formula, case, theory, computed E_g (direct) [eV], expt.
FeSi-type OsSi, on the r2SCAN structure, TASK, 0.75, "band gap 0.34 eV (cubic FeSi type, 300 K)"